Simulation summary

When a neutral S vacancy (next to 3 Hf) in trigonal HfNbS₄ (space group P3̄m1, no. 164) (supercell size: 24 atoms) is calculated with r2SCAN+D3(BJ), the density of states within about 0.4 eV of the Fermi level is 0.495 states/eV per atom. When the neutral Si self-interstitial in Si-II (supercell size: 32 atoms) is calculated with PBEsol, the density of states within about 0.4 eV of the Fermi level is 0.354 states/eV per atom. We ran PBE on Cu2NF (space group P-4m2) and found that its density of states within about 0.4 eV of the Fermi level is 0.375 states/eV per atom. When LuGa3 (space group Pm-3m) is calculated with PBEsol+D3(BJ) (remark: doubtful), the density of states within about 0.4 eV of the Fermi level is 0.322 states/eV per atom. When rhombohedral Fe₉Gd₂Th (space group R3m, no. 160) is calculated with PBEsol+U, the density of states within about 0.4 eV of the Fermi level is 1.166 states/eV per atom, the spin polarisation near the Fermi level is -23.97 % and the largest spin moment on one atom is 6.792 μB. When a neutral Te vacancy (next to 6 Ge) in trigonal GaGe₂SbTe₅ (space group P3m1, no. 156) (supercell size: 36 atoms) is calculated with rev-vdW-DF2, the density of states within about 0.4 eV of the Fermi level is 0.335 states/eV per atom. We ran PBEsol+D3(BJ) on a neutral Cu interstitial defect in monoclinic ordered Si₂.₅Ge₀.₅C₂ (space group Cm, no. 8) (supercell size: 30 atoms) and found that its density of states within about 0.4 eV of the Fermi level is 0.081 states/eV per atom. When a neutral Te-on-Ag antisite defect in L11 AgSbTe₂ (supercell size: 28 atoms) is calculated with PBEsol, the density of states within about 0.4 eV of the Fermi level is 0.359 states/eV per atom. We ran LDA on O incorporated on the N sublattice (next to 6 Hf) in cubic ordered Hf₀.₇₅Zr₀.₂₅N (space group Pm3̄m, no. 221) (on 1 of 16 sublattice sites) and found that its density of states within about 0.4 eV of the Fermi level is 0.295 states/eV per atom. When Sn6Ge3Si5 (space group P1) is calculated with LDA, the density of states within about 0.4 eV of the Fermi level is 0.093 states/eV per atom. We ran PBE on Mn3In (space group P-6m2) (remark: doubtful) and found that its density of states within about 0.4 eV of the Fermi level is 1.220 states/eV per atom, its spin polarisation near the Fermi level is 1.17 % and its largest spin moment on one atom is 2.529 μB. When Bi substituting for Se in NbMoS3Se (space group P3m1) (1 in 4) is calculated with LDA, the density of states within about 0.4 eV of the Fermi level is 0.289 states/eV per atom. When orthorhombic ordered NiGe₀.₂₅Si₀.₇₅ (space group Pmm2, no. 25) is calculated with rSCAN, the density of states within about 0.4 eV of the Fermi level is 0.280 states/eV per atom. We ran LDA on Ni substituting for Co (site 2 of 2) in TaWCo6 (space group P-6m2) (under +0.75% of biaxial strain in the (0001) plane, 8.33% Ni) and found that its density of states within about 0.4 eV of the Fermi level is 0.884 states/eV per atom. We ran PBE on a neutral Mo-on-P antisite defect (site 4 of 5) in trigonal Mo₃P₅TaW (space group P3m1, no. 156) (supercell size: 30 atoms) and found that its density of states within about 0.4 eV of the Fermi level is 0.401 states/eV per atom. We ran PBEsol on Bi incorporated on the Co sublattice in rhombohedral CoMgO₂ (space group R3̄m, no. 166) (Bi doping level: 14.3%) (remark: doubtful) and found that its density of states within about 0.4 eV of the Fermi level is 0.423 states/eV per atom and its spin polarisation near the Fermi level is -99.88 %.